CaZn2(PO4)2 (space group P-1) by HSE06 → V/N 13 Å3/atom
Ba4Hf3TiO12 (space group P4/mmm) by r2SCAN → V/N 14 Å3/atom